crystal; space group; case; functional; remark; result
AlBP2; Pmn2_1, no. 31; -; DFT-r2SCAN; -; "lattice parameter along the a axis 3.473 Å; b-axis length 6.325 Å; unit cell dimension c 5.739 Å"
ZrTiI4; -; neutral titanium-on-zirconium antisite defect in a sheet, 36 atoms per supercell; r2SCAN+D3(BJ)-ATM; doubtful: the cells may be in different spin or electronic states, so their differences needn't come from the stated change; calculated maximum bandgap in the neighbourhood of the Fermi energy 0.302 eV
PrRuSi2; P2_1/m, no. 11; -; HISS; -; net magnetization 0.51 Bohr magnetons per atom
Na4BrI3; Pm-3m, no. 221; sulfur substituting for iodine, 1/12 substitution; DFT-PBEsol; -; "calculated maximum bandgap in the neighbourhood of the Fermi energy 3.256 eV; calculated energy of the lowest unoccupied state relative to the highest occupied state 0.160 eV"
Ti5Al11; P4mm, no. 99; neutral missing titanium atom (site 4 of 5), supercell size: 32 atoms, chemical potential limit: Ti-rich; MACE-MPA-0 (machine-learned potential); -; formation energy 1.97 eV
SiC2N4; Pn-3m, no. 224; iridium substituting for silicon, 1/8 substitution; DFT-r2SCAN; -; energy of substitution 8.57 eV
tungsten dinitride (WN2); P6_422, no. 181; -; HISS; -; calculated band gap Eg 2.03 eV
YNpH4; P4/mmm, no. 123; -; DFT-r2SCAN; doubtful: the cells may be in different spin or electronic states, so their differences needn't come from the stated change; net magnetization 0.68 Bohr magnetons per atom
Bi3SbSe6; P2_1/m, no. 11; -; HSE12s; -; calculated smallest direct gap 1.205 eV
CoPt2Ni4; C2/m, no. 12; -; DFT-PBEsol; -; minimum atomic pair distance r_min 2.438 Å
Mo2VSe5Te; Cm, no. 8; sheet, 2-layer-thick film; DFT (LDA); -; "density of states N(E) averaged over approximately EF ± 0.2 eV 0.356 states/eV per atom; spin polarization near the Fermi level -12.18 %; largest on-site spin moment 0.737 Bohr magnetons"
Zr5FeZn4; P4/mmm, no. 123; -; DFT-r2SCAN; -; net magnetization 0.04 Bohr magnetons per atom
Lu2PbCl2; R-3m, no. 166; -; rVV10; without LO-TO splitting; ω_max(Γ) 201 cm^-1
Cu2HgSiSSe3(010) surface; Cm, no. 8; t_film = 8.0 Å; DFT-PBEsol; -; ionisation energy 5.52 eV
Ag2CdSnS2Se2; P1, no. 1; -; PET-OMAD-S (machine-learned potential); -; bulk modulus B 52 GPa
SrTi2O5; C2, no. 5; neutral missing oxygen atom (site 5 of 8), 48-atom supercell, referenced to the pure elements; DFT-r2SCAN; -; formation energy 5.86 eV
Ti3Ag(100) surface; P4/nmm, no. 129; t_film = 4.3 Å; DFT-PBEsol; doubtful: the cell's symmetry or starting geometry may have kept it from a lower structure; workfunction 3.66 eV
Rh2CoSe6(110) surface; C2/m, no. 12; t_film = 3.6 Å; DFT-r2SCAN; -; "density of states N(E) averaged over approximately EF ± 0.2 eV 0.416 states/eV per atom; spin polarization near the Fermi level -10.32 %; largest on-site spin moment 1.406 Bohr magnetons"
Ba2NiF6; P-3m1; -; PET-OMat-S (machine-learned potential); -; "polycrystalline shear modulus in the Voigt-Reuss-Hill approximation 30.84 GPa; Young's modulus E in the Hill approximation 80.62 GPa; second-order elastic constant C11 112.7 GPa; second-order elastic constant C12 45.12 GPa; second-order elastic constant C13 50.76 GPa; second-order elastic constant C33 108.7 GPa"
Mg3Ti5BiO15; P1, no. 1; middle dopant pair; DFT-PBEsol; doubtful: the cell, or its vacuum, may be too small for this result; defect pairing energy (negative when pairing is favourable) -0.284 eV
Sn2Te2Se; -; sulfur substituting for selenium in a sheet, 1/7 substitution; DFT-r2SCAN; -; workfunction 4.93 eV
CsAgF3; Cmmm, no. 65; neutral missing fluorine atom (site 1 of 2), 30-atom supercell, referenced to the pure elements; DFT-HSE06; doubtful: it includes the strain energy of another functional's geometry; formation energy 1.50 eV
ZnW8N9; R3m, no. 160; closely spaced impurity pair; DFT-HSE06; doubtful: the average over energy may be far from the value at the Fermi level itself, and can even change the other way; density of states N(E) averaged over approximately EF ± 0.4 eV 0.334 states/eV per atom
AlGaS3; Cc, no. 9; -; DFT-r2SCAN; -; bulk modulus B 34 GPa